DFT-r2SCAN predicts that Mn₂FeCo (#129) has a density of 7.57 g/cm³, an energy above competing phases of 76 meV/atom, a cohesive energy of 4.06 eV/atom and a states at Fermi level of 0.61 per eV per atom.